trigonal HgMg₂Te₃ (P3m1), carriers: both by DFT-HSE06 => valence-band Nv*K* at the HSE06 level 2.5, assured hole Fermi surface complexity factor (HSE06) 2.5, HSE06 minimum direct VB1–VB2 splitting near the VBM 0.17 eV, HSE06 mean effective mass m* of the heavier charge carrier 0.30 m_0